First-principles data

Calculations on the (101) surface of CaPtSi3 (I4mm) (ending in Ca over Si and, on the other side, ending in Si over Si and Pt) with r2SCAN meta-GGA yield an average surface energy of 1.10 J/m² and a mean direction-averaged surface stress (tensile positive) of 1.0 N/m.
With r2SCAN meta-GGA, we obtain for the (110) facet of CdGeAsP (Cc) (a half layer of Cd termination above As and, on the other side, a half layer of Cd termination above As and Ge) an average surface energy of 0.78 J/m² and a mean direction-averaged surface stress (tensile positive) of 0.7 N/m.
With r²SCAN+rVV10, we obtain for the (01$\bar{1}$2) facet of cadmium(II) sulfide (R3m) (a half layer of S termination above Cd and Cd and, on the other side, a half layer of S termination above Cd) an average surface energy of 0.80 J/m², an energy of filled surface states above the top of the valence band of 0.85 eV and a mean direction-averaged surface stress (tensile positive) of 0.1 N/m.
Calculations on the (111) facet of B2 HoHg (Ho termination above Hg and, on the other side, Hg termination above Ho) with r2SCAN meta-GGA yield an average surface energy of 1.17 J/m² and a mean direction-averaged surface stress (tensile positive) of 1.3 N/m.
Calculations on the (10$\bar{1}$) facet of Zr$_{2}$TiPd$_{4}$As$_{4}$ (Pm) (a half layer of As termination above Pd and, on the other side, a half layer of As termination above Pd, Pd, As and Pd) with r2SCAN meta-GGA yield an average surface energy of 1.21 J/m² and a mean direction-averaged surface stress (tensile positive) of 0.9 N/m.
With r2SCAN meta-GGA, we obtain for the (0001) facet of titanium tin carbide MAX phase (Sn termination above Ti and, on the other side, Ti termination above C) an average surface energy of 1.99 J/m² and a mean direction-averaged surface stress (tensile positive) of 2.1 N/m.
Calculations on the (10$\bar{1}$1) facet of Ca$_{2}$Ni$_{7}$ (R$\bar{3}$m) (Ni termination above Ca, Ni and Ca and, on the other side, Ca termination above Ni, Ca and Ni) with r2SCAN meta-GGA yield an average surface energy of 1.55 J/m² and a mean direction-averaged surface stress (tensile positive) of 1.9 N/m.
Calculations on the (010) facet of Pd$_{5}$Ga$_{3}$ (Pbam) (a half layer of Pd termination above Ga and, on the other side, a half layer of Pd termination above PdGa) with r2SCAN meta-GGA yield an average surface energy of 1.42 J/m² and a mean direction-averaged surface stress (tensile positive) of 1.3 N/m.
With r2SCAN meta-GGA, we obtain for the (111) surface of Fe3Ge (Fm-3m) (ending in half a plane of Fe over Fe and Fe and, on the other side, ending in half a plane of Fe over Ge) an average surface energy of 1.91 J/m² and a mean direction-averaged surface stress (tensile positive) of 1.7 N/m.
Calculations on the (11$\bar{2}$1) facet of ErAgPb (P$\bar{6}$2m) (a half layer of AgPb termination above Er and, on the other side, a half layer of AgPb termination above 2 Pb) with r2SCAN meta-GGA yield an average surface energy of 1.04 J/m² and a mean direction-averaged surface stress (tensile positive) of 1.0 N/m.
With r²SCAN+rVV10, we obtain for the (10$\bar{1}$0) facet of K$_{6}$Na$_{3}$AlSb$_{4}$ (P6$_{3}$/mmc) (4 K termination above 2 Na and, on the other side, Na termination above Al) an average surface energy of 0.46 J/m², an energy of filled surface states above the top of the valence band of 0.16 eV, an offset of the empty surface band minimum below the bulk CBM of 0.33 eV and a mean direction-averaged surface stress (tensile positive) of 0.1 N/m.
Calculations on the (01$\bar{1}$2) facet of V$_{2}$Fe$_{3}$Ge$_{2}$ (R3m) (2 V termination above 2 Fe and, on the other side, Fe termination above 2 Ge) with r2SCAN meta-GGA yield an average surface energy of 2.75 J/m² and a mean direction-averaged surface stress (tensile positive) of 1.5 N/m.
Calculations on the (110) facet of Sc$_{3}$ZrO (Cm) (a half layer of Sc termination above ScZr and, on the other side, a half layer of Sc termination above O) with r2SCAN meta-GGA yield an average surface energy of 1.49 J/m² and a mean direction-averaged surface stress (tensile positive) of 0.7 N/m.
Calculations on elpasolite BiCs2F6Na(100) surface (outermost layer Cs2F2, subsurface NaBiF4 and, on the other side, outermost layer NaBiF4, subsurface Cs2F2) with r2SCAN meta-GGA yield an average surface energy of 0.28 J/m² and a mean direction-averaged surface stress (tensile positive) of 0.8 N/m.
Calculations on the (001) facet of TaW$_{3}$ (Immm) (2 W termination above TaW and, on the other side, TaW termination above 2 W) with r2SCAN meta-GGA yield an average surface energy of 3.37 J/m² and a mean direction-averaged surface stress (tensile positive) of 4.6 N/m.
With r2SCAN meta-GGA, we obtain for the (001) surface of Ta3W (Cmmm) (ending in Ta over W and, on the other side, ending in Ta over Ta and W) an average surface energy of 2.62 J/m² and a mean direction-averaged surface stress (tensile positive) of 3.6 N/m.